DFT results

We ran HSE06 on F on C's site next to vanadium (V, which isn't a vacancy) on Si's site in 4H-SiC [P63mc] (in its lowest form at each charge) (remark: not checked against measurements) and found that its change in formation energy at a hydrostatic volume change of -1.5% (charge 0) is 198 meV, its change in formation energy at a hydrostatic volume change of +1.5% (charge 0) is -201 meV, its change in formation energy at -2% biaxial strain in the (001) plane (charge 0) is 37 meV, its change in formation energy at +2% biaxial strain in the (001) plane (charge 0) is -217 meV, its change in formation energy at -1% strain under uniaxial stress along [100] in the most favourable orientation (charge 0) is -77 meV and its change in formation energy at +1% strain under uniaxial stress along [100] in the most favourable orientation (charge 0) is -79 meV.